LaZnPO (P4/nmm), (114) slab
functional: r2SCAN meta-GGA
γ_surf: 0.9 J m-2

In2C4As2N2H16S7 (C2/c)
functional: r2SCAN+rVV10
calculated electronic band gap: 3.1 eV

La2In3Bi3 (Pmmm), (011) slab
functional: r2SCAN+rVV10
E_vac − EF: 3.8 eV

Y2Te2Se (P-3m1)
functional: HSE06+D3
calculated electronic band gap: 1.1 eV

indium β-alumina (InAl11O17)
functional: r2SCAN meta-GGA
κ-weighted median phonon MFP (r2SCAN, BTE, 300 K): 19.3 nm
relative weight of four-phonon processes in the scattering of heat-conducting phonons at room temperature (r2SCAN Boltzmann transport): 10.9 %

Ni4Ga3Si (R3)
functional: r2SCAN meta-GGA
shear modulus μ: 81 GPa
tensile modulus: 210 GPa

UWO5 (Pcca)
functional: HSE06 hybrid DFT
calculated electronic band gap: 0.3 eV

Ba4Zr3O10 (I4/mmm)
functional: G₀W₀@r2SCAN, before the exciton
calculated G₀W₀ quasiparticle gap (excitonic effects neglected): 5.22 eV

TiO2 (I41/amd)
functional: a learned potential, harmonic, on a structure that the potential relaxed and DFT didn't
frequency of the softest zone-centre optic mode with a machine-learning interatomic potential (negative when imaginary): 117 cm⁻¹
highest Γ-point phonon frequency without LO-TO splitting (machine-learning potential): 650 cm⁻¹
lowest cell-doubling zone-boundary phonon frequency (MLIP, imaginary modes shown as negative): 71 cm⁻¹
frequency of the most unstable phonon mode with a machine-learned interatomic potential (negative, or 0 if all modes are stable): 0 cm⁻¹
MLIP maximum phonon frequency: 905 cm⁻¹
MLIP-predicted mean phonon wavenumber: 398.3 cm⁻¹
lab value: TiO2 (rutile, P42/mnm): highest zone-centre phonon = 24.78 THz, or 826.6 cm⁻¹ (B2g mode, Raman scattering)

AlSiCN (P3m1)
functional: Boltzmann equation in r2SCAN
wave-like tunneling fraction of the lattice thermal conductivity at room temperature from the Boltzmann transport equation with r2SCAN: 0.02 %
max/min LTC anisotropy at room temperature (DFT-r2SCAN + BTE): 1.44
lattice thermal conductivity along the least conductive direction at room temperature (BTE, r2SCAN): 231.84 W m⁻¹ K⁻¹
mode-averaged phonon linewidth normalized by frequency at room temperature with the r2SCAN meta-GGA: 0.2 %
orientationally averaged κ_lat at room temperature from r2SCAN: 300.16 W m⁻¹ K⁻¹

BaGa(BO3)F2 (P63/m)
functional: Boltzmann equation in the hybrid HSE06
coherence fraction κC/κL at room temperature (HSE06, BTE): 15.38 %
max-to-min anisotropy ratio of the phonon thermal conductivity at room temperature from HSE06 BTE calculations: 1.10
lowest directional lattice thermal conductivity at room temperature from the Boltzmann transport equation with HSE06: 1.47 W m⁻¹ K⁻¹
avg. phonon linewidth/frequency (300 K, BTE, HSE06): 3.54 %
Tr(κph)/3 at room temperature at the HSE06 level: 1.57 W m⁻¹ K⁻¹

SrIn2O4 (Pnma)
functional: r2SCAN meta-GGA
ion-clamped dielectric constant: 4.18
lowest optic-mode frequency ω_opt,min: 71 cm⁻¹
top of the phonon spectrum at Γ with the LO–TO correction applied: 607 cm⁻¹
Pekar factor 1/ε∞ − 1/ε_0: 0.164

CuSn2As3 (Cc), (010) surface
functional: r2SCAN meta-GGA
E_vac − EF: 4.7 eV

Tc2N (P63/mmc)
functional: r2SCAN meta-GGA
square root of the Fermi-surface average of v_F²: 5.09 10⁵ m/s
ħω_p,a: 5.36 eV
b-axis plasma energy ħω_p: 5.36 eV
Drude plasma frequency for E ∥ c: 5.39 eV

half-Heusler NbCoGe
functional: r2SCAN meta-GGA
bulk elastic modulus: 195 GPa

Pd5P2 (C2/c)
functional: r2SCAN meta-GGA
r2SCAN superconducting coherence length in the clean limit: 551 nm
defect-free London length λL with the r2SCAN functional: 87 nm
λ⟨ω²⟩ (r2SCAN): 123 meV²
logarithmic average phonon frequency ω_log: 9.0 meV

AgGe2Te3 (Immm), (105) slab
functional: r2SCAN+rVV10
γ_surf: 0.4 J m-2

Sc6Sn2O (P-3m1), (10-11) slab
functional: r2SCAN meta-GGA
γ_surf: 1.3 J m-2

TiW2O8 (C2/m)
functional: r2SCAN+rVV10
density: 6.16 g/cm3
decomposition energy (negative if stable): 77 meV atom⁻¹
cohesive energy: 6.57 eV/atom

clinoenstatite-type MgGeO3, temperature: 300
functional: Boltzmann equation in PBEsol
mean κL at room temperature (BTE, PBEsol): 11.21 W m⁻¹ K⁻¹
lattice thermal conductivity along the least conductive direction at room temperature (BTE, PBEsol): 8.70 W m⁻¹ K⁻¹
PBEsol-BTE phonon thermal conductivity anisotropy factor (maximum/minimum) at room temperature: 1.83
mean frequency-normalised phonon broadening at room temperature from Boltzmann transport with the PBEsol functional: 1.27 %
ratio of off-diagonal to total phonon thermal conductivity at room temperature in a PBEsol BTE calculation: 4.64 %

Ba2IrO3 (Immm), compare: elements
functional: DFT (PBEsol)
PBEsol equilibrium volume: 16.94 Å³/atom
PBEsol formation energy: -1.991 eV/atom
highest PBEsol on-site magnetic moment: 0.00 μB

GaSbO4 (Cmmm)
functional: r2SCAN meta-GGA
mean atomic volume: 11 Å³/atom

CuGePS (Pca21)
functional: r2SCANh
calculated minimum direct band gap: 1.52 eV
calculated band gap with SOC: 1.23 eV
density: 4.42 g/cm3
decomposition energy (negative if stable): 6 meV atom⁻¹

BaZr2O5 (Cmcm)
functional: HSE06, on the structure from r2SCAN
high-frequency dielectric constant (HSE06): 3.86